Computed values

We ran r²SCAN on K2Zn(SO4)2 (P2_1/c) and found that its principal EFG component Vzz at the Zn site is 1.97 ×10²¹ V/m², its EFG asymmetry (Zn) is 0.55, its Zn quadrupolar coupling magnitude is 5.81 MHz and its maximum zinc nuclear quadrupole resonance (NQR) frequency is 1.66 MHz.